indium monoselenide (R3m), two-dimensional (2D) nanosheet, 2 layers
functional: HSE06@PBE
IP: 6.00 eV

Cd2Sb2Sr, film with its surfaces parallel to the (11-20) planes, about 9 Å thick, with As for the outermost Sb
functional: PBE+D3(BJ)
IP: 3.70 eV

indium nitride (F-43m), (110)-oriented surface, 7.1 Å film
functional: r²SCAN+D3(BJ)
IP: 5.47 eV

GaInSeTe, two-dimensional (2D) nanosheet
functional: r²SCAN+rVV10
remark: doubtful
IP: 5.16 eV

corundum-type In2O3 (R-3c), (0001) surface, 7.3 Å film
functional: LAK
IP: 6.79 eV
experiment: In2O3 (Ia-3): ionisation energy = 8.15 eV

aluminum niobate (Pnc2), (010)-oriented surface, 9.2 Å film
functional: DFT-LDA
IP: 7.48 eV

AlAs3In2 (Cc), (010)-oriented surface, 19.2 Å film
functional: DFT (PBEsol)
IP: 4.93 eV

monoclinic KO3Cl (P21/m), (010) surface, 8.4 Å film
functional: PBEsol+D3(BJ)
IP: 6.67 eV

Al3AsIn2Sb4 (R3m), (11-20)-oriented surface, 6.7 Å film
functional: PBE+D3(BJ)
IP: 4.88 eV

BiSbSTe2 (R3m), sheet, 1 layer
functional: optB88-vdW
remark: doubtful
IP: 5.36 eV

HfS4Sn (P2/m), two-dimensional (2D) nanosheet, 2 layers
functional: rSCAN
IP: 6.95 eV

Mo4GaS8 (F-43m), (001) surface, 9.7 Å film
functional: r²SCAN+D3(BJ)-ATM
remark: doubtful
IP: 5.25 eV